Simulation summary

rev-vdW-DF2//r2SCAN+rVV10 run on clean MgO(100), reaction Mg(HCOO)2* + 2 H* (on O) → Mg vacancy holding 2 H + Mg(HCOO)2(g) at a top Mg atom (originally bonded to 5 O), 1.41 nm² slab cell (remark: not checked against measurements; a state may be metastable) finished: desorption energy of the etching product = 2.67 eV
transition-state theory on HSE06-D3(BJ)//r2SCAN+rVV10 run on amorphous MoO3 with 4.1 OH per nm² (a model of molybdenum's native oxide), reaction C3H9Si* + H2O → C3H10OSi + H* at a full inhibitor layer of (dimethylamino)trimethylsilane (bound by SiMe3(NMe2) + H* → SiC3H9* + C2H7N; 2.7 per nm²), 1.46 nm² cell, gas at 10 Pa (remark: r2SCAN+rVV10 missed its lab check on layers' densities and losses; an approximate top, which may be no true saddle; one patch of a glass that a learned potential made; with estimated vibrations) finished: log10 of the rate constant from the adsorbed state in s⁻¹ at 250 °C = -1.0